[DFT (r2SCAN)] Al3Ni2 (No. 164), V_Al^{×} center, lowest-energy Al site, referenced to elemental Al (remark: not checked against measurements): E_form = 3.2 eV
[hybrid DFT (HSE06)] diamond cubic elemental silicon, Pt_Si-C_Si pair, charge -1, spin 1/2, about Cs symmetry, nucleus: Pt with 1 C at 2.19 Å and 3 Si at 2.34 to 2.40 Å, part of the defect and with the most spin (remark: transition-metal guests' couplings missed their lab check; the orbital term is left out, and may be large): ¹⁹⁵Pt dipolar hyperfine constant A_dip (A∥ = A_iso + 2A_dip) = 247 MHz
[DFT (r2SCAN)] wz-ZnO with a cation-site Sr concentration of 8.33%, zero stress, single Zn44Sr4O48 SQS, monodomain state (remark: not checked against measurements): e33 = 1.31 C m⁻², e31 = -0.61 C m⁻², e15 = -0.48 C m⁻², effective e31 of a clamped film = -1.34 C m⁻²
[r2SCAN+rVV10] bare W(110) surface, H2O adsorbed on a full inhibitor layer of butanal (bound by butanal → C4H7O* + ½ H2; 4.0 per nm²), cell footprint 1.48 nm²: d(O_ads–W_surf), shortest = 2.19 angstrom, d(H_ads–O_surf), shortest = 1.48 angstrom, relative lengthening of the molecule's most elongated O-H bond upon adsorption = 6 %, net QTAIM (Bader) charge of the adsorbed species = 0.02 e
[LAK + Boltzmann transport with a constant mean free path] SnPd5Si (No. 123), relaxed using the r2SCAN functional (remark: not checked against measurements): transverse Lorentz-force magnetoresistance Δρ/ρ (mean over three axes, B × MFP = 100 T nm) = 3.1 %, transverse Lorentz-force magnetoresistance Δρ/ρ (mean over three axes, B × MFP = 1000 T nm) = 64 %, orbital Δρ∥/ρ0 averaged over three axes at Bℓ = 100 T·nm = 0.80 %, orbital Δρ∥/ρ0 averaged over three axes at Bℓ = 1000 T·nm = 18 %
[detailed balance with unit sticking on RPBE//rev-vdW-DF2] surface-bound SiF2 on PtSi (011) in the b < a < c axis setting, Si-terminated (remark: the same calculation in rev-vdW-DF2 missed its lab check on binding energies): log10 of the desorption rate constant in s⁻¹ at 200 °C = 2.5, log10 of the desorption rate constant in s⁻¹ at 300 °C = 5.0, log10 of the desorption rate constant in s⁻¹ at 400 °C = 6.7
[DFT (r2SCAN)] La+Ta co-substituted HfO2 with the tetragonal P42/nmc structure (cation-site fractions: 6.25% La, 6.25% Ta), in-plane cell vectors of the polar phase's (001) plane scaled by 0% biaxial strain, own orientation of lowest energy, one special quasi-random Hf28La2Ta2O64 cell (remark: not checked against measurements; the tetragonal cell is distorted, and is tetragonal only on average): minimum pseudocubic lattice parameter = 5.070 angstrom, pseudocubic lattice parameter bpc, with apc ≤ bpc ≤ cpc = 5.121 angstrom, largest pseudocubic lattice parameter = 5.274 angstrom
[LAK on r2SCAN geometries] amorphous In2O3, In atom (bonded to 6 O; 3.43 Å from the defect) at an O vacancy (charge +2; the missing O was bonded to 4 In; nearest metals In at 2.3 Å, In at 2.5 Å, In at 2.5 Å, In at 2.6 Å and In at 3.1 Å) (remark: such values missed their lab check, which had only other elements; a learned potential made the glass): QCC C_Q for In-115 = 231 MHz
[r2SCAN+rVV10] wurtzite CoO(0001) with 5.7 bridging OH per nm² (a model of native cobalt oxide), reaction C2H3O2* + H2 → AcOH + H* at a full inhibitor layer of acetic acid (bound by AcOH + OH* → C2H3O2* + H2O; 5.7 per nm²), cell footprint 1.40 nm² (remark: this method missed its lab check on layers' densities and losses; a higher saddle may lie on the way; the saddle may be that of another motion; the top comes before the co-reactant splits): activation energy Ea referenced to the adsorbed state = 0.89 eV, TS energy relative to separated reactants = 0.81 eV
[transition-state theory on HSE06-D3(BJ)//r2SCAN+rVV10] amorphous Ta2O5 with 4.7 OH per nm², reaction O-H* + Ru(EtCp)2 → O-Ru(EtCp)* + EtCpH (Ru(EtCp)2 = bis(ethylcyclopentadienyl)ruthenium) at a full inhibitor layer of (dimethylamino)trimethylsilane (bound by SiMe3(NMe2) + H* → SiC3H9* + C2H7N; 3.9 per nm²), less one molecule per cell,, 1.27 nm² cell, gas at 10 Pa (remark: not checked against measurements; crowded by its periodic images; one patch of a glass that a learned potential made; the slab has a lower form; with estimated vibrations): activation energy for reaction out of the adsorbed state from the Arrhenius equation at 250 °C = 2.82 eV, decadic logarithm of the rate coefficient in s⁻¹ for reaction out of the adsorbed state at 250 °C = -15.1
[RPBE on rescaled rev-vdW-DF2 geometries] Sn_Ni in δ-Ni2Si(100) (Ni-terminated, 0.7 Å below the surface), cell edges b₀ < a₀ < c₀, Sn sits off the site in the optimized structure (remark: the same calculation in rev-vdW-DF2 missed its lab check on pure metals; reference state: a host atom moved far off its site): energy of the impurity at this site relative to the same kind of site 3.8 Å deep (negative means more stable here) = -2.52 eV
[r2SCAN+rVV10] clean NiAl(110), surface Ni atom (bonded to 6 Al and 4 Ni, and to N of the adsorbate; level with the adsorbate-free surface's top heavy atom) beside intact adsorbed NH2, at a coverage of 1.08/nm²: min. Ni-Al bond distance = 2.46 angstrom, longest Ni–Al bond length = 2.58 angstrom, shortest Ni-Ni bond distance = 2.82 angstrom, largest bond length d(Ni–Ni) = 2.98 angstrom, interatomic distance of the Ni-N bond (substrate to adsorbate) = 2.02 angstrom
[r2SCAN with semicore states] melt-quenched amorphous InGaZnO4 (quench rate 3 K/ps), Zn atom (bonded to 4 O at 1.97 to 2.05 Å), defect-free, melt-quenched sample 3 (remark: such values missed their lab check; a learned potential made the glass): ⁶⁷Zn quadrupolar coupling constant C_Q = -18.7 MHz
[r2SCAN+rVV10//rev-vdW-DF2] CH3CHOH on Mo(110) with 5.3 preadsorbed Br atoms per nm², 1.12 nm² of surface per periodic cell (remark: the same calculation in rev-vdW-DF2 missed its lab check on clean surfaces; the layer rearranges into a higher form than its reference, and a lower one may exist): reaction energy to form it from the gases CH4, H2O and H2 = 1.69 eV, shift in adsorption energy vs. the clean surface (positive if weaker) = 0.66 eV
[PBEsol on rescaled r2SCAN geometries] an extra H atom in amorphous Pd78Cu6Si16, mean over cells, without zero-point energy (remark: the same calculation in r2SCAN missed its lab check on diffusion barriers; for H in metallic glasses such barriers are mostly above the measured ones; a learned potential made the glass): energy barrier to permeation per permeating atom measured from gas-phase H2 = -0.04 eV
[DFT (r2SCAN)] heavily doped Si (Fd-3m) with Te substituting for 1.85% of the host atoms (9.2×10²⁰ cm⁻³), periodic charge-neutral doping, pristine r2SCAN lattice constants, SOC not included (remark: the same calculation in HSE06 missed its lab check): EF − EV = 1.074 eV, electron conductivity effective mass = 0.408 m₀, ħω_p = 2.49 eV
[B2GP-PLYP-D3(BJ)//ωB97X-D3(BJ)] gas-phase dissociative ionization e⁻ + GaMe → Ga + CH3⁺ + 2 e⁻ (remark: not checked against measurements): thermochemical threshold at 0 K = 12.41 eV
[PBE0-D3(BJ)//ωB97X-D3(BJ)] gaseous ZnMeEt, name: ethyl(methyl)zinc (remark: not checked against measurements): adiabatic IE = 8.27 eV
[DFT (r2SCAN)] a-SiO2 (low density) containing one interstitial Zn atom, charge state q = +2, lowest-energy site per supercell, averaged over supercells (remark: this method missed its lab check; the glass is a bond-switching model): d_min(Zn–X), X = any neighbouring atom = 1.98 angstrom
[r2SCAN+rVV10] a shorted capacitor of polar (Pca21) Hf0.5Zr0.5O2 (111) between Mo-ended MoN(0001) electrodes, 6 cation planes thick, ordered alloy, NiAs-type MoN strained to fit the film, abrupt single-domain model, polarization counted from cubic fluorite, at the interface that the polarization points toward (remark: not checked against measurements; the electrode is strained by up to 5.4%): interfacial separation (outermost film cations to first electrode plane) = 2.71 angstrom, buckling Δz of the first electrode plane = 0.21 angstrom, electrode Bader charge (half nearest the interface) = 1.13 e/nm², average Bader charge per O atom in the film's outermost O layer = -1.31 e, maximum protrusion of film oxygen beyond the film's outermost cations = 1.11 angstrom
[transition-state theory on ωB97M(2)//PBE0-D3(BJ)] gas-phase reaction S(OEt)2 → SH(OEt) + MeCHO (remark: not checked against measurements): common logarithm of the unimolecular rate coefficient in the high-pressure limit (s⁻¹), 200 °C = -11.5, common logarithm of the unimolecular rate coefficient in the high-pressure limit (s⁻¹), 300 °C = -7.2, common logarithm of the unimolecular rate coefficient in the high-pressure limit (s⁻¹), 400 °C = -4.1
[DFT (r2SCAN)] W(110)/RhAl(110) interface (bcc W, CsCl-type RhAl), written bottom/top, 11:6 surface unit cells matched, mismatch strain up to 0.9%, each crystal twisted by 9° from the previous one (close-packed rows) (remark: an idealized interface): lower tungsten net Bader charge per unit area = -0.9 e/nm², areal net Bader charge of the upper RhAl = 0.9 e/nm²
[B2GP-PLYP-D3(BJ)//ωB97X-D3(BJ)] gas-phase ion-pair formation e⁻ + AlMe3(NMe3) → AlMe3⁻ + NMe3⁺ + e⁻ (remark: not checked against measurements): thermochemical threshold at 0 K = 9.01 eV
[r2SCAN-D4//ωB97X-D3(BJ)] an intermediate of the gas-phase ligand exchange Al(CH3CH(CH3)O)(CH3)2 + AlCl3 → Al(CH3)2Cl + Al(CH3CH(CH3)O)Cl2, singlet, with both the old and the new bonds (remark: not checked against measurements): H(298 K) − ΣH(free reactants, 298 K) = -226.2 kJ mol⁻¹
[hybrid DFT (HSE06)] tungstenite (tungsten(IV) sulfide) (No. 194), Ti_W center (remark: this method missed its lab check on levels): zero-phonon line for hole capture in charge state -2 = 0.81 eV, relaxation energy for hole capture in charge state -2 = 0.02 eV, peak emission energy Eem for hole capture at charge -2 (if radiative) = 0.80 eV, 300 K emission peak width (FWHM) for capture of a VBM hole by the -2 charge state = 0.07 eV
[r2SCAN + transition-state theory with r2SCAN vibrations] AlOs (No. 221), stoichiometric composition (remark: this method missed its lab check on diffusion in compounds; uses lower magnetic states in which it wasn't relaxed; a lower path may exist): local Arrhenius slope at 300 °C, as an activation energy, of the net-transport (not tracer) diffusivity of Os = 4.35 eV, base-10 logarithm of the net-transport diffusion coefficient of osmium, as distinct from its tracer value, in cm²/s at 100 °C = -60.2, base-10 logarithm of the net-transport diffusion coefficient of osmium, as distinct from its tracer value, in cm²/s at 300 °C = -39.7, base-10 logarithm of the net-transport diffusion coefficient of osmium, as distinct from its tracer value, in cm²/s at 400 °C = -34.0, pre-exponential factor of the net-transport (not tracer) diffusion coefficient of Os = 0.04 cm²/s, activation volume ΔV* of the net-transport diffusion coefficient of Os (not the tracer coefficient) = 1.12 atomic volumes
[LAK on r2SCAN geometries] a-InGaZnO (In:Ga:Zn = 1:1:4), O atom (bonded to 1 In, 1 Ga and 1 Zn; 3.88 Å from the defect) at interstitial H (charge +1; as a hydroxyl; nearest metals Ga at 2.5 Å, Zn at 2.5 Å, Zn at 2.5 Å, Zn at 2.6 Å and Zn at 2.9 Å) (remark: such values missed their lab check; a learned potential made the glass): ¹⁷O quadrupole coupling C_Q (eQV_zz/h) = 4.89 MHz
[DFT-LDA] wz-Al0.67Sc0.33N with a cation-site Y concentration of 8.33%, cell and ions relaxed to zero stress, single Al28Sc16Y4N48 SQS cell (remark: the same calculation in r2SCAN+rVV10 missed its lab check): electromechanical coupling coefficient k_t² = 27.1 %
[optB88-vdW//rev-vdW-DF2] the reaction Al(CH3)2F* → Al(CH3)2* + F* on Al/Co-terminated CoAl(110) (remark: the same calculation in rev-vdW-DF2 missed its lab check): activation energy from the adsorbed reactant = 0.53 eV, saddle-point energy with respect to the gaseous reactant = -0.80 eV
[r2SCAN-D4//ωB97X-D3(BJ)] gas-phase dissociative ionization e⁻ + SnH3Et → SnH2Et + H⁺ + 2 e⁻ (remark: not checked against measurements): thermochemical threshold at 0 K = 16.70 eV
[r2SCAN on r2SCAN+rVV10 geometries] gaseous N,N'-diisopropylacetamidine (HiPr-amd), N atom (bonded to 2 C), molecule in vacuo: initial-state Bader charge of N (no core hole) = -1.31 e, final-state Bader charge of N, including the core-hole charge = -1.18 e
[RPBE//rev-vdW-DF2] breakdown of CHCC already adsorbed on iridium (211) into CHC* and adsorbed C (remark: not checked against measurements): reaction energy with each species adsorbed separately = -0.62 eV